| Formula | Symmetry | System | Theory | Remark | Result |
|---|---|---|---|---|---|
| Mo$_{36}$Si$_{54}$O$_{10}$ as a non-crystalline solid | - | melt-and-quench structure, atoms held fixed | PBEsol + Kubo-Greenwood | the same calculation in r2SCAN missed its lab check on glasses; the true value may be far higher, owing to localization; glasses richer in Si come out far too low; its elements have begun to separate, so it may depend on the cell's size; a learned potential made the glass | residual resistivity 318 μΩ cm |
| Ir$_{50}$Ti$_{50}$ as a non-crystalline solid | - | melt-and-quench structure, atoms held fixed | PBEsol + Kubo-Greenwood | the same calculation in r2SCAN missed its lab check on glasses; a learned potential made the glass | residual resistivity 188 μΩ cm |
| Rh | #225 | random substitution of rhodium by rhenium, 2.9 defects per 100 lattice sites, static lattice, directionally averaged | PBEsol + Kubo-Greenwood | - | residual resistivity 5.1 μΩ cm; residual resistivity per defect concentration 1.8 μΩ cm per % of sites |
| Ti$_{30}$Si$_{45}$O$_{25}$ as a non-crystalline solid | - | melt-and-quench structure, atoms held fixed | PBEsol + Kubo-Greenwood | the same calculation in r2SCAN missed its lab check on glasses; glasses richer in Si come out far too low; its elements have begun to separate, so it may depend on the cell's size; a learned potential made the glass | residual resistivity 248 μΩ cm |
| Cu | #225 | random substitution of copper by magnesium, 12.0 defects per 100 lattice sites, static lattice, directionally averaged | r²SCAN + Kubo-Greenwood on PBEsol geometries | - | residual resistivity 6.5 μΩ cm; residual resistivity per defect concentration 0.54 μΩ cm per % of sites |
| NiSi | #62 | random substitution of nickel by tungsten, c = 3.1/100 per lattice site, or 6% relative to Ni sites only, static ions, directional average | PBEsol + Kubo-Greenwood | - | residual resistivity 76.7 μΩ cm; residual resistivity per defect concentration 25 μΩ cm per % of sites |
| Ta$_{45}$C$_{30}$N$_{25}$ as a non-crystalline solid | - | melt-and-quench structure, atoms held fixed | PBEsol + Kubo-Greenwood | the same calculation in r2SCAN missed its lab check on glasses; the true value may be far higher, owing to localization; some light atoms bonded to each other; a learned potential made the glass | residual resistivity 287 μΩ cm |
| AlNi | #221 | random substitution of aluminum by silver, c = 6.1/100 per lattice site, or 12% relative to Al sites only, static ions, directional average | r²SCAN + Kubo-Greenwood on PBEsol geometries | - | residual resistivity 10.5 μΩ cm; residual resistivity per defect concentration 1.7 μΩ cm per % of sites |
| CoSi$_2$ | #225 | random substitution of cobalt by zinc, c = 5.8/100 per lattice site, or 17% relative to Co sites only, static ions, directional average | PBEsol + Kubo-Greenwood | over 15% unsure, as the sampled cells differ; the extrapolation to zero broadening is over 20% unsure | residual resistivity 19.3 μΩ cm; residual resistivity per defect concentration 3.3 μΩ cm per % of sites |
| Ti$_{60}$N$_{15}$O$_{25}$ as a non-crystalline solid | - | melt-and-quench structure, atoms held fixed | PBEsol + Kubo-Greenwood | the same calculation in r2SCAN missed its lab check on glasses; a learned potential made the glass | residual resistivity 240 μΩ cm |
| Ti$_{60}$C$_{15}$N$_{25}$ as a non-crystalline solid | - | melt-and-quench structure, atoms held fixed | PBEsol + Kubo-Greenwood | the same calculation in r2SCAN missed its lab check on glasses; some light atoms bonded to each other; not fully relaxed; a learned potential made the glass | residual resistivity 218 μΩ cm |
| Ta$_{36}$Si$_{24}$C$_{40}$ as a non-crystalline solid | - | melt-and-quench structure, atoms held fixed | PBEsol + Kubo-Greenwood | the same calculation in r2SCAN missed its lab check on glasses; glasses richer in Si come out far too low; some light atoms bonded to each other; a learned potential made the glass | residual resistivity 222 μΩ cm |
| AlRh | #221 | random substitution of aluminum by magnesium, c = 6.1/100 per lattice site, or 12% relative to Al sites only, static ions, directional average | r²SCAN + Kubo-Greenwood on PBEsol geometries | over 15% unsure, as the sampled cells differ; the extrapolation to zero broadening is over 20% unsure; the cells have too few levels near the Fermi level for a sure extrapolation | residual resistivity 4.9 μΩ cm; residual resistivity per defect concentration 0.80 μΩ cm per % of sites |
| CuAl2 | I4/mcm | randomly placed P atoms on Al sites, 6.2 per 100 lattice sites, or 9% of the Al sites, atoms at rest, averaged over directions | LDA + Kubo-Greenwood on PBEsol geometries | - | residual resistivity 25.0 μΩ cm; residual resistivity per defect concentration 4.0 μΩ cm per % of sites |
| Ir | #225 | random substitution of iridium by arsenic, 2.9 defects per 100 lattice sites, static lattice, directionally averaged | PBEsol + Kubo-Greenwood | spin-orbit coupling, which is left out, would probably raise it | residual resistivity 14.5 μΩ cm; residual resistivity per defect concentration 5.0 μΩ cm per % of sites |
| Ni$_5$Al$_3$ as a non-crystalline solid | - | quenched melt, moments initialised ferromagnetically, frozen lattice, total from two parallel spin currents | PBEsol + Kubo-Greenwood | this method missed its lab check on glasses; spin mixing could raise it; a learned potential made the glass | residual resistivity 86.9 μΩ cm |